First-principles data

* Ag2TlAsO4 (space group I-42m, No. 121): DFT-PBE hole mass (harmonic mean over directions) 1.410 m_e
* SnZrSrPbO6 (space group P4/mmm, No. 123): mBJ hole mass (harmonic mean over directions) 1.681 m_e